Simulation summary

With DD-r2SCAN, we obtain for a B interstitial defect in low quartz (SiO$_{2}$) (total magnetization (μB): 1 for q = 0, 0 for q = -1, metastable minimum for q = -1) (remark: one charge is never the lowest (negative U); a lower electronic state was found; such values missed their lab check) a vertical transition energy for radiative electron capture, initial charge state 0 of 0.35 eV, a vertical electron photoionization energy of the defect in charge state -1 of 5.33 eV, a vertical emission energy for radiative hole capture at charge state -1 of 5.25 eV and a vertical photoionisation energy for hole release from charge state 0 of 10.24 eV. With ωB97M-V/C-PCM//B3LYP-D4, we obtain for the aqueous cleavage of the Si-H bond of SiH-H on an edge of a ten-atom cage cut from silicon and capped with H, as on a (100) face (a cluster model of silicon) by HF with H3O⁺ (3 more waters included explicitly, 1 mol dm⁻³ etchant with its components already associated, proceeds directly with no adduct) (remark: this method missed its lab check; the change with temperature is unreliable) a log10 of the pseudo-first-order Eyring rate constant per bond in s⁻¹ at 80 °C and 1 mol/L preassociated etchant of -5.6. Calculations on a C atom (bonded to 3 H and Si, and to Hf of the surface) of intact adsorbed SiMe3(NHSiMe3) on clean m-HfO$_{2}$(001) (coverage 0.95 × 10¹⁴ cm⁻²) with r2SCAN ΔSCF on r2SCAN+rVV10 geometries (remark: not checked against measurements; the surface is metastable, as it has a lower form; at best metastable, as a reacted form is lower; a bond of the surface opens) yield a core-level C 1s binding-energy shift (relative to C bonded to 3 H and Si in gaseous SiMe3(NHSiMe3)) of 0.96 eV, an initial-state part of the C 1s shift (relative to C bonded to 3 H and Si in gaseous SiMe3(NHSiMe3)) of 2.37 eV and a final-state (screening) part of the C 1s shift (relative to C bonded to 3 H and Si in gaseous SiMe3(NHSiMe3)) of -1.41 eV. Calculations on atomic I adsorbed on Si-terminated CoSi2(111) precovered with 3.4 (EtCp) per nm² (surface cell area 1.49 nm²) with rev-vdW-DF2 (remark: this method missed its lab check on clean surfaces; the layer has a lower arrangement that the search missed; the clean surface's cell may differ in width) yield a shift in adsorption energy vs. the clean surface (positive if weaker) of 0.18 eV. With HISS, we obtain for Al substituting for In, with F added, near the a-HfO$_{2}$/a-In$_{2}$O$_{3}$ interface (in the amorphous In$_{2}$O$_{3}$, 3.0 Å away from interface 1) (remark: one site in one model; includes a wider rearrangement of the stack; involves a charge at which the stack's own anions bond to each other; the same calculation in HSE06 missed its lab check) a (+1/-1) charge transition level above the a-In$_{2}$O$_{3}$ VBM of 1.90 eV. With rev-vdW-DF2, we obtain for the band of the antisymmetric N-H stretch of hydrogen-bonded NH2 bonded to Ru and Si (one mode per cell) at the reacting site after the step Ru(dmbd)(CO)3 → Ru(dmbd)(CO)2* + CO (dmbd = 2,3-dimethylbutadiene) on β-Si3N4(0001) with 6.0 NH2 and 6.0 NH per nm² (1.5 nm² cell) (remark: the product may have lower forms) an average length of the bonds undergoing the stretching vibration of 1.029 angstrom. With r2SCAN on HSE06 geometries, we obtain for Cr on the Al site in α-Al$_{2}$O$_{3}$ [R$\bar{3}$c] (charge +2, spin 1/2, about C1 symmetry, nucleus: O with 3 Al at 1.88 to 2.02 Å and 1 Cr at 1.94 Å, 1.94 Å from the atom with the most spin) a nuclear quadrupole coupling constant of ¹⁷O of -3.19 MHz and a ∫(ρ↑ − ρ↓) dV over the atom's Voronoi cell of -0.003 electrons. With ωB97X-D3(BJ), we obtain for gaseous La(OAc)3 (name: tris(acetato)lanthanum) a central atom–ligand distance d(La–O) of 2.463 angstrom, a minimum O-La-O angle of 53 ° and a largest ∠O–La–O of 127 °.